First-principles data

[optB86b-vdW] VF4 [P2_1/c]: magnetic moment = 0.20 Bohr magnetons per atom
[r2SCAN meta-GGA] Y2Ga2Al3As7 [R3m]: V/N = 25.6 Å³ per atom
[HSE03] Hf2TiSe3S3 [P1] (remark: doubtful): CBM effective mass = 0.57 m0
[DFT (PBEsol)] Ga4CO4 [Cmc21]: θD from the mean sound velocity = 472.2 K
[PET-MAD-S 1.6 (machine-learned potential)] Ga6P2As3Sb [P3m1]: mean phonon thermal conductivity κph at a temperature of 300 K = 20.99 W m⁻¹ K⁻¹, κph(300 K) perpendicular to the c axis = 24.47 W m⁻¹ K⁻¹, c-axis phonon thermal conductivity κph at T = 300 K = 14.04 W m⁻¹ K⁻¹, Tr(κL)/3 at 300 K with zero isotopic mass variance = 21.44 W m⁻¹ K⁻¹
[HSE06 hybrid DFT] ScMnNiPt [F-43m], in the ScMnRhPt lattice (remark: without LO-TO splitting): highest Γ-point phonon frequency = 251 cm^-1
[HSE06 hybrid DFT] CsK2Bi [Fm-3m]: calculated lowest direct bandgap = 0.929 eV
[PET-OMAD-S+D3(BJ) (machine-learned potential)] InS [R-3m], -2% (0001) biaxial strain: lowest optical-branch frequency at the BZ center (negative for an imaginary mode) = 68.49 cm^-1
[rVV10] In2Al3PAs4 [I-4m2], +2.4% shear strain between [001] and [100]: calculated lowest direct bandgap = 0.832 eV
[r2SCAN meta-GGA] TiNiGa [P-62m]: formation energy per atom = -0.59 eV/atom
[HSE06 hybrid DFT] hexagonal HfB2 (remark: doubtful: it includes the strain energy of another functional's geometry): formation energy per atom = -1.09 eV/atom [experiment: formation enthalpy = -334.7 kJ/mol (hexagonal, 298 K)]
[DD-r2SCANH] Sr2SiGeN4 [I-4]: calculated band gap = 5.44 eV
[DFT (PBEsol)] WPt8 [I4/mmm]: electronic density of states near the Fermi level (within about 0.2 eV) = 0.898 states/eV per atom, G_Hill = 97.73 GPa, E_VRH = 264.0 GPa, elastic tensor component C11 = 420.8 GPa, elastic tensor component C12 = 210.4 GPa, elastic tensor component C13 = 249.4 GPa
[PET-OMat-S+D3(BJ) (machine-learned potential)] Rb2P5N [Fmmm]: V/N = 30.7 Å³ per atom
[HSE06 hybrid DFT] Rb4TeSeS4 [Cm]: average first-shell bond length around the Rb site = 3.734 Å
[r2SCAN meta-GGA] ZrTi2Ag [P4/mmm]: V/N = 18.7 Å³ per atom
[r2SCAN meta-GGA] YTiNO2 [I2_12_12_1]: CBM effective mass = 0.82 m0
[HSE06 hybrid DFT] Sc2RuIr [P4/mmm]: lowest optical-branch frequency at the BZ center (negative for an imaginary mode) = 139.5 cm^-1
[PET-MAD-S 1.6 (machine-learned potential)] Ge5S2Se2Te [R3m]: G_Hill = 21.94 GPa, E_VRH = 53.45 GPa, elastic tensor component C11 = 84.40 GPa, elastic tensor component C12 = 24.89 GPa, elastic tensor component C13 = 23.62 GPa, elastic tensor component C33 = 25.67 GPa
[HSE12] Ga3Al3N4As2 [P3m1]: calculated band gap = 0.00 eV
[rVV10] SnMoTe4 [Pmmn]: calculated band gap = 0.00 eV
[PET-OMat-S (machine-learned potential)] La2Au [P-3m1]: lowest optical-branch frequency at the BZ center (negative for an imaginary mode) = 59.13 cm^-1
[optB88-vdW] Ti3Co2Ir3 [P-62m], -3.6% [0001] uniaxial strain, lateral dimensions fixed: calculated band gap = 0.00 eV
[PET-OMAD-S (machine-learned potential)] Zr4N3 [Cmmm]: formation energy per atom = -1.77 eV/atom